Calculated properties

NaAlSe2 (C2), -2.4% uniaxial strain along [010] by r²SCAN → maximum distance from Al to its first-shell neighbors 2.405 Å, mean strain normal to the load axis 0.386 %
half-Heusler GePtTi, +3% equibiaxial strain in (110), other strain components zero by r²SCAN → lowest q = 0 optical phonon frequency ν_opt (minus sign if imaginary) 170.0 cm-1, direction-averaged optical dielectric constant 18.61, static refractive index n(0) averaged over directions 4.313
Cu₄GeHg₂S₈Si (Pm) by optB88-vdW → calculated minimum vertical band gap 0.300 eV
InO₃Sb (R3m) by vdW-DF-C09 → harmonic mean of the directional hole effective masses 1.868 m_e
KZn2BO3Cl2 (R32) by PBE0 (remark: without LO-TO splitting) → highest Γ-point phonon frequency 1285 cm-1
Ca₂GaNiPt (Imm2) by PBEsol → enthalpy of formation -0.65 eV atom⁻¹
BaLa2Se3 (P-3m1) by PET-MAD-S 1.6 (machine-learned potential) → bulk modulus 62 GPa
CdCN2 (R-3m), +4.5% shear strain between [0001] and [11-20] by r²SCAN → lowest q = 0 optical phonon frequency ν_opt (minus sign if imaginary) 190.8 cm-1
CaMgIn (P4/nmm) by PBEsol → calculated E_gap 0.00 eV
Cd₂Pb₄S₃Se₃ (C2) by r²SCAN (remark: doubtful: the cell and its end members may not have kept one structure) → mixing energy relative to Pb₂CdS₃ and Pb₂CdSe₃ in the Immm structure 6.255 meV/atom
Sr3Ag2Mg2P4 (P-3m1) by OFR2 → atomic volume 22.8 Å³/atom
Al₃Ni₂Ti (P4/mmm) by PET-OMat-S (machine-learned potential) → atomic volume 13.4 Å³/atom